PBE+U predicts that SrGdMn2O5 (space group I4/mmm, #139) has a heat of formation of -2.76 eV per atom. PBE+U gives EuPdAl4 (space group Pmma, #51) a net magnetization of 0.00 μB/atom. DFT-PBEsol gives Be (space group P6_3/mmc, #194) (at 8 GPa) a computed electronic band gap of 0.00 eV. As measured, Be (P63/mmc) at ambient pressure has a band gap of 0 eV (a metal, no gap). PET-OMat-S (machine-learned potential) gives Pt2CoNi2Al5 (space group C2/m) (+0.8% uniaxial strain along [010]) a strain energy of 0.372 meV atom⁻¹ and a σ (uniaxial, tension positive) of 1.094 GPa. DFT (r2SCAN) predicts that Sn4GeSi3 (space group Pmm2) (-1.2% biaxial strain in the (010) plane) has a cell volume per atom of 27.0 Å³ per atom. r²SCAN+rVV10 gives TiRu3Al6 (space group Amm2, #38) (-1% biaxial strain in the (010) plane) a mean density of states in a window of roughly ±0.2 eV centred on EF of 0.345 states/eV per atom. SevenNet-l3i5 (machine-learned potential) gives GePb3C3Sn (space group Pmm2) a heat of formation of 1.06 eV per atom. DFT (LDA) gives GeSiN2O (space group P2_1, #4) (-2% biaxial strain in the (100) plane) a cell volume per atom of 12.3 Å³ per atom.